First-principles data

DFT (r2SCAN) predicts that orthorhombic CdAlSbTe (Pmn2₁) (temperature: 300) has a lattice contribution to the thermal conductivity at 300 K, maximized over direction (Boltzmann equation, r2SCAN functional) of 6.60 W/(m K), a κL (avg., isotopically pure, 300 K, r2SCAN-BTE) of 5.41 W/(m K), a fractional four-phonon contribution to the inverse lifetime of heat-carrying phonons at 300 K from Boltzmann transport theory at the r2SCAN level of 17.9 %, a phonon MFP at 50% of cumulative κL at 300 K from the Boltzmann transport equation with r2SCAN of 135.9 nm, an aa component of the lattice thermal conductivity tensor at 300 K (BTE with r2SCAN force constants) of 6.60 W/(m K) and a r2SCAN lattice thermal conductivity κL in the b direction at 300 K from the phonon Boltzmann equation of 4.28 W/(m K).

r2SCANh gives orthorhombic MgZn₄O₅ (Cmc2₁) (remark: without LO-TO splitting) a highest Γ-point phonon frequency of 602 1/cm.

r2SCAN+rVV10 predicts that cubic Ca₃SnTe₄ (Pm-3m) has a magnetic moment of 0.0 μB/atom.

DFT (r2SCAN) gives Sc2CdC (P63/mmc) a calculated VBM–CBM gap of 0.0 eV.

B3LYP predicts that trigonal Ti₂SnO₆ (P-31m) (remark: without LO-TO splitting) has a highest Γ-point phonon frequency of 733 1/cm.

PBEsol, with independent particles gives hexagonal CoIn (P6/mmm) (gap: HSE06) a thickness giving an optical density (OD) of 3 at a wavelength of 193 nm of 52 nm, a n (film, λ = 193 nm) of 1.19 and an optical constant k of the film at 193 nm of 2.14.

r2SCAN+rVV10 gives tetragonal Nd₅GaTe₄ (I4/m) a modulus of rigidity (G) of 34 GPa and an elastic modulus of 86 GPa.

r2SCANh gives tetragonal MgZnS₂ (P-4m2) (remark: without LO-TO splitting) a highest Γ-point phonon frequency of 352 1/cm.

DFT (r2SCAN) predicts that orthorhombic Co₄GeB (Pnma) (remark: the magnetic order is undecided) has a maximum on-site magnetic moment of 1.46 μB, a volume magnetization μ0M of 0.00 T, an absolute value of the spin polarization at EF of 0.00 % and an E(lowest non-FM order) − E(FM) of -2 meV per magnetic atom.

r2SCAN+rVV10 predicts that Cu3TaTe2S2 (Cmm2) has a density of 6.26 g/cc, an energy relative to the most stable decomposition products of 31 meV atom⁻¹ and a cohesive energy of the solid of 4.48 eV per atom.

DFT (PBEsol) predicts that tetragonal BaZnSbF (P4/nmm) has an average linear CTE at 300 K from full quasi-harmonic PBEsol calculations of 19.5 10⁻⁶/K and a degree of cancellation of the positive part of the thermal expansion by negative-γ phonon modes at 300 K with the PBEsol functional of 0.00 %.

r2SCAN+rVV10 gives YScSe2 (R3m) a mean atomic volume of 22 Å³ per atom.